r2SCAN meta-GGA run on AlRh3 [I4/mmm, #139], constrained to the Ag3Al lattice finished: near-Fermi-level density of states (DOS, window half-width ≈ 0.2 eV) = 1.169 states/eV per atom, Fermi-surface average of vF = 1.841 10⁵ m/s, Drude plasma energy ħω_p averaged over directions = 2.273 eV, basal-plane Drude plasma energy ħω_p = 2.266 eV, free-carrier plasma energy in the c direction = 2.286 eV, (ρλ)_avg over directions = 21.93 10⁻¹⁶ Ω m²
PET-OMAD-S (machine-learned potential) run on Ti4C2SbP [P-6m2, #187] finished: lowest Γ-point phonon frequency excluding acoustic modes (imaginary reported as negative) = 101.3 1/cm